DFT results

With DFT (r2SCAN), we obtain for an O atom (bonded to 2 In and 1 Ga; 3.13 Å from the defect) at an O vacancy holding one H (charge -1; as H on metal; the missing O was bonded to 2 In and 1 Ga; nearest metals Ga at 1.5 Å, In at 1.8 Å, In at 2.3 Å, Zn at 3.1 Å and Zn at 3.2 Å) in melt-quenched amorphous InGaZnO4 (quench rate 3 K/ps) (remark: not checked against measurements; a learned potential made the glass; it may ionize in a larger cell; metals trap two of the electrons, and in HSE06 such forms are almost never as stable as charge +1; without the cell's charged background, about 0.2 eV higher per unit of positive charge; with the core hole its sign may differ) an O 1s binding energy shift without final-state effects, relative to the O average in the defect-free film of -0.14 eV and a defect-induced initial-state shift in the O 1s binding energy of the same atom of -0.14 eV.